formula & case & functional & remark & IR band intensity per simulation cell (electric field along the surface normal) [km/mol] \\
\hline
H/Si(110) (H-capped everywhere but the reacting site) & band of the bend of SiH bonded to Ge and two Si (mixed with the bend of SiH bonded to three Si; 2 modes per cell) at the reacting site after the step Cl* + H* → HCl(g) (at two bonded surface atoms (Si-Cl and Ge-H)), lateral cell size 1.3 nm² & GGA-PBEsol & not checked against measurements; the product may have lower forms & 0.2 \\